DFT results

crystal; functional; lowest optical phonon frequency at Γ (imaginary shown as negative) [cm^-1]
dry ice (carbon dioxide); DFT (LDA); 85.18